Computed values

We ran DFT-r2SCAN on the (111) surface of Co4N in Pm-3m (ending in half a plane of N over 4 Co) and found that its outward relaxation of surface N atoms relative to the slab center is -0.01 Å.